Calculated properties

compound	space group	system	theory	a-axis length [Å]	b-axis length [Å]	unit-cell edge length c [Å]	⟨d⟩ from the doped site to its 8 NNs [Å]	relative change in volume per atom [%]
LaCuO3	Ama2	Hf on the La site (Hf_La), 1 out of 6	DFT (PBEsol)	5.361	12.54	3.895	2.241	-3.954